r2SCAN+rVV10 run on fluorinated monoclinic ZrO2(001), with 7.5 bridging F per nm², etch step HF(g) → F (on 1 Zr) + H (on 1 O) (HF splitting its H-F bond, starting over Zr and O), lateral cell size: 1.07 nm² (remark: not checked against measurements) finished: energy of the product state with respect to the non-interacting reactants = -1.52 eV
HSE06 on r2SCAN+rVV10 geometries run on Y-V co-doped Pbcn HfO₂ (6.25 cat.% Y, 6.25 cat.% V), fully relaxed Hf₂₈Y₂V₂O₆₄ supercell, one special quasi-random structure (remark: not checked against measurements) finished: highest occupied electronic level measured from that of the polar Pca2_1 structure, with energies lined up at the anions = -0.31 eV, CBM relative to the polar Pca21 phase's CBM, anion-aligned = 0.25 eV
rev-vdW-DF2 run on Al(N(CH₃)₃) adsorbed on Al/Ru-terminated RuAl(110) (remark: this method missed its lab check) finished: ΔE_form (ref. Al(s), CH₄(g), NH₃(g), H₂(g)) = 0.49 eV
HSE06 hybrid DFT run on CaF2 (Fm-3m), interstitial Hf, in the lowest form on its migration path (remark: a rival form or path lies close; the supercell may bias an open shell's anisotropy; not checked against measurements) finished: isotropic elastic dipole in charge state +2 with the Fermi level at the VBM (positive for lattice expansion) = 12.2 eV
HSE06 hybrid DFT run on InAl3P4 (P-43m), Re on In's site, an ordered alloy (remark: spin-orbit coupling matters here, and is left out; less sure for a partly filled d or f shell; the host's gap may be too narrow) finished: donor level (1+/0) above Ev = 0.87 eV, donor level (1+/0) below Ec = 1.53 eV, acceptor level (0/1-) above Ev = 2.15 eV, acceptor level (0/1-) below Ec = 0.25 eV
r2SCAN on HSE06 geometries run on HfO2 (Pca21), Al on Hf's site next to Ti on Hf's site, charge 0, spin 1/2, about C1 symmetry, nucleus: Hf with 7 O at 2.05 to 2.29 Å, 3.57 Å from the atom with the most spin (remark: a lower, rearranged state exists; the electron may be partly the host's own; the isotropic part lacks core polarization) finished: Hf-177 isotropic HFCC = -9.33 MHz, ¹⁷⁷Hf anisotropic hyperfine parameter b (A∥ = a + 2b) = 0.34 MHz
harmonic transition-state theory on optB88-vdW//rev-vdW-DF2 run on reaction between adsorbed Al(N(CH₃)₂)2 and adsorbed NiCl₂ yielding Al(N(CH₃)₂)2Cl and NiCl adsorbates on aluminum-terminated NiAl(100) (remark: the same calculation in rev-vdW-DF2 missed its lab check on barriers; the saddle is only one stage's, and another may be higher; DFT didn't follow the whole path) finished: log10(kf/s⁻¹) at 200 °C, per site at unit coverages = 7.3, log10(kf/s⁻¹) at 300 °C, per site at unit coverages = 8.4, log10(kf/s⁻¹) at 400 °C, per site at unit coverages = 9.3, log10 of the reverse rate constant in s⁻¹ at 300 °C, per site at unit coverages = 4.9
RPBE on rescaled r2SCAN geometries run on MoN (Pnma), fluorine at an interstitial site, stablest site, F surrounded by 3 Mo and 4 N atoms, host N shifted off lattice sites, F reservoir: F₂ gas (remark: not checked against measurements; the defect's cell may have distorted, which slightly raises its energy) finished: E_sol (no ZPE) = 2.06 eV, zero-point-corrected dissolution energy (zero-point term from r²SCAN) = 2.12 eV
r2SCAN meta-GGA run on HfC (Fm3̄m), tensile axis ∥ [100], all other σij = 0 finished: true tensile stress at 1% strain = 4.69 GPa, true tensile stress at 2.5% strain = 10.8 GPa, true tensile stress at 5% strain = 18.8 GPa, true tensile stress at 7.5% strain = 24.6 GPa
r2SCAN+rVV10 run on bare β-Ga2O3(010), Cl atom (in Cl3Ti; bonded to Ti, and to Ga of the surface; one of 2 alike) of the adsorbed product of the step TiCl4 → TiCl3* + Cl*, coverage 0.73 per nm² (remark: the surface is metastable, as it has a lower form; the product may have lower forms) finished: Cl–Ti bond length = 2.58 Å, interatomic distance of the Cl-Ga bond (adsorbate to substrate) = 2.25 Å, height relative to the topmost heavy atom of the surface before adsorption = 1.9 Å
rev-vdW-DF2//r2SCAN+rVV10 run on Si0.5Ge0.5(100)-(2×1), with one F on each dimer atom, etch step H(g) → H (on its neighbour Si), with the surface's Ge-Si parted (the first reaction of H• near the Ge-Si dimer bond of (*Si)2(*SiF)GeF), near the site: one Si atom starts bonded to F at 1.59, Ge at 2.38, Ge at 2.39, Ge at 2.46 Å, 1.22 nm² cell (remark: not checked against measurements; its electronic state is in doubt; one random arrangement of the alloy) finished: reaction energy ΔEr from the isolated reactants to the product = -1.52 eV
PBEsol ΔSCF on HSE06 geometries run on epitaxial Al₀.₂₅Ga₀.₇₅N on GaN(0001) with no misfit strain relaxation, Ga atom (bonded to 3 N at 1.97 to 2.10 Å and 1 Ga at 2.67 Å; 1.8 Å from the defect's centre; 3.9 Å into the GaN from the interface at the N face (000-1) of GaN) at an N vacancy (charge -1; 3.6 Å into the GaN from the interface at the N face (000-1) of GaN) in a stack (remark: atoms' shifts narrowly missed their lab check; one small model of the interface; the alloy is an ordered stand-in) finished: ΔBE (Ga 2p, same atom, with defect minus without) = -0.77 eV, initial-state contribution to the Ga 2p core-level shift relative to the same atom without the defect = -0.26 eV, core-hole screening contribution to the Ga 2p shift with respect to the same atom in the absence of the defect = -0.51 eV